Computed values

Within TASK, extra O atom at an interstitial site near the amorphous La2O3/amorphous SiO2 interface (z = 1.8 Å into a-La2O3 (z = 0 at interface 1), nearest bonded atoms 4 La at q = +2 and 4 La at q = -2) (remark: one site in one model; shallow levels aren't counted; includes a wider rearrangement of the stack; the defect moves or rebonds away from this site; its depth differs with its charge) is found to have a stable charge state at the VBM of amorphous La2O3 of 2 e and a q at E_F = E_CBM of amorphous La2O3 of -2 e.
Within DFT-HSE06, extra H atom at an interstitial site near the amorphous La2O3/amorphous HfO2 interface (distance to interface 1 = 0.7 Å, in a-La2O3, CN(O) = 1 at q = +1, CN(Hf) = 1 and CN(La) = 2 at q = -1) (remark: one site in one model; shallow levels aren't counted; its depth differs with its charge) is found to have a stable charge state at the VBM of amorphous La2O3 of 1 e and a q at E_F = E_CBM of amorphous La2O3 of -1 e.